{"formula": "Cu5Hg2Al intermetallic", "sg": "Fmmm, orthorhombic", "xc": "HISS", "calculated band gap [eV]": 0.00}